Q: What does r2SCAN give for a substitutional aluminum impurity at the ruthenium site (Al<sub>Ru</sub>) in Ca1 Ni2 O6 Ru1 (R3) (1/4 substitution) (remark: doubtful: the cells may differ in a second way, such as a distortion that only some of them made, so their differences needn't come from the stated change)?
A: The density of states N(E) averaged over approximately E<sub>F</sub> ± 0.4 eV is 0.160 states/eV per atom and the near-E<sub>F</sub> spin polarization is -3.20 %.

Task: estimate the r2SCAN result for Sr3Mn2NiO9 (P-3m1) (remark: doubtful).
Answer: density of states N(E) averaged over approximately E<sub>F</sub> ± 0.4 eV 0.547 states/eV per atom